Computed values

* InGaZnO₄ in the amorphous state, O atom (bonded to 2 In and 1 Ga; 3.86 Å from the defect) at interstitial H (charge +1; as a hydroxyl; nearest metals In at 2.3 Å, Ga at 2.4 Å, In at 2.5 Å, Ga at 2.6 Å and Ga at 2.9 Å): r2SCAN meta-GGA (remark: such values missed their lab check; a learned potential made the glass) ¹⁷O quadrupolar coupling constant C_Q 5.01 MHz, electric field gradient asymmetry parameter 0.71